Computed values

ωB97X-D3(BJ) run on gas-phase abstraction reaction of Cl atoms with Si(CH₃)₄ to give Si(CH₂)(CH₃)₃ and HCl finished: Cl–H internuclear separation for the new bond in the second-listed product = 1.28 Å, Mayer bond order between the newly bonded Cl and H atoms in the second product = 0.99, Cl Hirshfeld charge (product 2) = -0.13 e